Calculated properties

Compound & Symmetry & System & Theory & Result \\
\hline
Y$_2$NBi & P4/nmm & under biaxial strain of -2% in the (110) plane & hybrid DFT (HSE06) & lowest optical phonon at the zone centre (negative if imaginary) 50.95 cm⁻¹ \\
NbHfB2 & Amm2 & - & DFT (r2SCAN) & density 10.03 g/cm³; mean distance to the nearest neighbour 2.160 Å; lattice constant a 3.172 Å; lattice constant b 3.388 Å; lattice constant c 9.027 Å; mean distance from the Hf site to its 7 nearest neighbours 2.514 Å \\
Ba$_6$SnGeO$_2$ & Fm$\bar{3}$m & - & AM05 & volume 31.0 Å³/atom \\
AgAlS$_2$ & Pna2$_1$ & - & MACE-MPA-0 (machine-learned potential) & highest zone-centre vibration of the computed cell 435.2 cm⁻¹ \\
AgO & P4$_2$/mmc & - & MS-B86bl & density of states within about 0.2 eV of the Fermi level 0.417 states/eV per atom; mean Fermi velocity 3.774 10⁵ m/s \\
Hf2PdAl3 & R-3m & - & MACE-MPA-0 (machine-learned potential) & shear modulus (Hill average) 80.66 GPa; Young's modulus (Hill average) 201.9 GPa; elastic constant C11 250.3 GPa; elastic constant C12 80.08 GPa; elastic constant C13 85.11 GPa; elastic constant C33 220.3 GPa \\
CoPt$_2$Ni$_2$ & I4mm & - & EAM (force field) & shear modulus (Hill average) 56.34 GPa; Young's modulus (Hill average) 154.5 GPa; elastic constant C11 293.0 GPa; elastic constant C12 145.7 GPa; elastic constant C13 182.5 GPa; elastic constant C33 211.1 GPa \\
Zn$_2$Sn$_2$Se$_3$Te & Cm & - & MACE-MPA-0 (machine-learned potential) & elastic Debye temperature 139.0 K \\